Simulation summary

| Crystal | Space group | Case | Method | Theoretical energy gap [eV] |
|---|---|---|---|---|
| InSc2AlO6 | R3, no. 146 | - | GW (G₀W₀@PBE) | 5.69 |
| Ti2CoRuPt2Cu2 | Pmmm, no. 47 | (1,1) superlattice | MS2 | 0.00 |
| Zn4S2TeSe | P-4m2, no. 115 | (3,3) superlattice | PBE | 1.05 |
| SnPbSSe | Pmn2_1, no. 31 | (4,4) superlattice | rVV10 | 0.38 |
| sinoite (Si2N2O) | - | - | PBE0@PBE | 7.37 |
| Mg2ZnCdHg2Te6 | Pmn21 | 2 + 2 superlattice | r²SCAN | 1.05 |
| InGaSeTe | - | 2D form, bilayer, 180° twist, Te above a hollow site | HSEsol | 1.54 |
| Sn2GeSiO8 | Cmmm | - | GW (G₀W₀@PBE) | 3.33 |